crystal  system  theory  remark  result
bare anatase TiO2(101)  ordered monolayer of the carboxylic acid C11H5F17O2 (R-COOH → RCOO* + H*, R = 1H,1H,2H,2H-perfluorodecyl, H* on a surface anion)  r²SCAN+rVV10 on rev-vdW-DF2 geometries  not checked against measurements; a small difference, which magnifies errors  ΔE$_{rxn}$ per additional molecule for a coverage change from 2.07 to 2.58 nm⁻² (exothermic if negative) -2.3 eV; ΔE$_{rxn}$ per additional molecule for a coverage change from 2.58 to 3.45 nm⁻² (exothermic if negative) -1.9 eV
clean Mo(110)  ordered monolayer of the carboxylic acid C12H24O2 (R-COOH → RCOO* + ½ H2, R = undecyl)  r²SCAN+rVV10 on rev-vdW-DF2 geometries  not checked against measurements; a small difference, which magnifies errors; at one density or more, a carboxylate has bent over, and binds through its carbon too  ΔE$_{rxn}$ per additional molecule for a coverage change from 3.58 to 4.09 nm⁻² (exothermic if negative) -2.6 eV; ΔE$_{rxn}$ per additional molecule for a coverage change from 4.09 to 4.77 nm⁻² (exothermic if negative) -3.4 eV
bare Ru(0001)  inhibitor layer of (3-aminopropyl)triethoxysilane (bound by APTES → SiC9H22NO3* + ½ H2), 1.57 nm² cell  rev-vdW-DF2//r²SCAN+rVV10  r2SCAN+rVV10 missed its lab check on layers' densities and losses  incremental reaction energy per molecule from 0 to 0.6 molecules per nm² -2.45 eV; incremental reaction energy per molecule from 0.6 to 1.3 molecules per nm² -1.78 eV; incremental reaction energy per molecule from 1.3 to 1.9 molecules per nm² 0.50 eV
bare W(110)  inhibitor layer of 1,2,4-triazole (bound by triazole → C2H3N3*), 1.48 nm² cell  rev-vdW-DF2//r²SCAN+rVV10  r2SCAN+rVV10 missed its lab check on layers' densities and losses; sensitive to the site  incremental reaction energy per molecule from 0 to 0.7 molecules per nm² -5.03 eV; incremental reaction energy per molecule from 0.7 to 1.3 molecules per nm² -4.62 eV; incremental reaction energy per molecule from 1.3 to 2 molecules per nm² -4.39 eV; incremental reaction energy per molecule from 2 to 2.7 molecules per nm² -4.04 eV; incremental reaction energy per molecule from 2.7 to 3.4 molecules per nm² -2.77 eV
amorphous Al$_{2}$O$_{3}$ surface bearing 7.2 OH groups per nm²  inhibitor layer of pinacolborane (bound by HBpin + H* → BC6H12O2* + H2), 1.11 nm² supercell  HSE06-D3(BJ)//r²SCAN+rVV10  r2SCAN+rVV10 missed its lab check on layers' densities and losses; one patch of a glass that a learned potential made; the slab has a lower form  incremental reaction energy per molecule from 0 to 0.9 molecules per nm² -1.68 eV; incremental reaction energy per molecule from 0.9 to 1.8 molecules per nm² -1.78 eV; incremental reaction energy per molecule from 1.8 to 2.7 molecules per nm² -1.44 eV; incremental reaction energy per molecule from 2.7 to 3.6 molecules per nm² -0.59 eV
clean TiN(100) surface  ordered monolayer of the thiol C11H24S (R-SH → RS* + ½ H2, R = undecyl)  optB88-vdW on rev-vdW-DF2 geometries  not checked against measurements; a small difference, which magnifies errors  ΔE$_{rxn}$ per additional molecule for a coverage change from 3.20 to 3.74 nm⁻² (exothermic if negative) -2.4 eV; ΔE$_{rxn}$ per additional molecule for a coverage change from 3.74 to 4.48 nm⁻² (exothermic if negative) -2.9 eV
amorphous Si3N4 with 4.3 NH2 and 4.3 NH per nm²  inhibitor layer of imidazole (bound by imidazole → C3H3N2* + H*, opening a bond of the surface), 1.16 nm² cell  rev-vdW-DF2//r²SCAN+rVV10  r2SCAN+rVV10 missed its lab check on layers' densities and losses; one patch of a glass that a learned potential made; sensitive to the site; the slab has a lower form; this layer may not form  incremental reaction energy per molecule from 0 to 0.9 molecules per nm² -1.15 eV
amorphous HfO$_{2}$ surface bearing 6.7 OH groups per nm²  inhibitor layer of (tert-butyl)(dimethylamino)dimethylsilane (bound by SiMe2(tBu)(NMe2) + H* → SiC6H15* + C2H7N), 1.19 nm² supercell  HSE06-D3(BJ)//r²SCAN+rVV10  r2SCAN+rVV10 missed its lab check on layers' densities and losses; one patch of a glass that a learned potential made; this layer may not form  incremental reaction energy per molecule from 0 to 0.8 molecules per nm² -1.16 eV; incremental reaction energy per molecule from 0.8 to 1.7 molecules per nm² -1.44 eV; incremental reaction energy per molecule from 1.7 to 2.5 molecules per nm² 0.00 eV
methylated amorphous SiO2 (a model of SiOCH), with 2.8 Si-CH3 and 1.4 OH per nm²  inhibitor layer of 1,3-dimethylimidazol-2-ylidene (bound by IMe + H* → C5H9N2*), 1.45 nm² cell  optB88-vdW//r²SCAN+rVV10  r2SCAN+rVV10 missed its lab check on layers' densities and losses; one more molecule would fit; one patch of a glass that a learned potential made; the slab may have a lower form; this layer may not form  incremental reaction energy per molecule from 0 to 0.7 molecules per nm² -1.96 eV; incremental reaction energy per molecule from 0.7 to 1.4 molecules per nm² -0.99 eV
clean Cu(111)  ordered monolayer of the thiol C12H23F3S (R-SH → RS* + ½ H2, R = 12,12,12-trifluorododecyl)  BEEF-vdW on rev-vdW-DF2 geometries  not checked against measurements; without the metal adatoms that real thiolates bind; a small difference, which magnifies errors  ΔE$_{rxn}$ per additional molecule for a coverage change from 3.04 to 3.64 nm⁻² (exothermic if negative) -1.0 eV; ΔE$_{rxn}$ per additional molecule for a coverage change from 3.64 to 4.55 nm⁻² (exothermic if negative) -1.9 eV
clean Co(0001)  inhibitor layer of 3-hexyne (bound by hexyne → C6H9* + ½ H2), 1.47 nm² supercell  rev-vdW-DF2//r²SCAN+rVV10  r2SCAN+rVV10 missed its lab check on layers' densities and losses  incremental reaction energy per molecule from 0 to 0.7 molecules per nm² -2.32 eV; incremental reaction energy per molecule from 0.7 to 1.4 molecules per nm² -2.33 eV; incremental reaction energy per molecule from 1.4 to 2 molecules per nm² -2.33 eV; incremental reaction energy per molecule from 2 to 2.7 molecules per nm² -1.85 eV; incremental reaction energy per molecule from 2.7 to 3.4 molecules per nm² -0.58 eV; incremental reaction energy per molecule from 3.4 to 4.1 molecules per nm² 0.51 eV
bare Ta(110)  ordered monolayer of the phosphonic acid C10H6F17O3P (R-PO(OH)2 → RPO3H* + ½ H2, R = 1H,1H,2H,2H-perfluorodecyl)  rev-vdW-DF2  not checked against measurements; a small difference, which magnifies errors  ΔE$_{rxn}$ per additional molecule for a coverage change from 2.61 to 3.26 nm⁻² (exothermic if negative) -2.8 eV; ΔE$_{rxn}$ per additional molecule for a coverage change from 3.26 to 3.72 nm⁻² (exothermic if negative) -3.7 eV
clean Cu$_{2}$O(111) surface  ordered monolayer of the alcohol C10H5F17O (R-OH → RO* + H*, R = 1H,1H,2H,2H-perfluorodecyl, H* on a surface anion)  r²SCAN+rVV10 on rev-vdW-DF2 geometries  not checked against measurements; a non-stoichiometric surface may be more stable; a small difference, which magnifies errors; at one density or more, protons moved, so the layer isn't quite the equation's product; at one density or more, includes a rearrangement of the surface; at one density or more, the reference surface relaxed to a lower form  ΔE$_{rxn}$ per additional molecule for a coverage change from 1.61 to 2.15 nm⁻² (exothermic if negative) -1.8 eV
unmodified ZrO$_{2}$($\bar{1}$11) in the monoclinic phase  ordered monolayer of the thiol C2H6S (R-SH → RS* + H*, R = ethyl, H* on a surface anion)  r²SCAN+rVV10 on rev-vdW-DF2 geometries  not checked against measurements; a small difference, which magnifies errors; at one density or more, protons moved, so the layer isn't quite the equation's product  ΔE$_{rxn}$ per additional molecule for a coverage change from 2.25 to 4.51 nm⁻² (exothermic if negative) -1.0 eV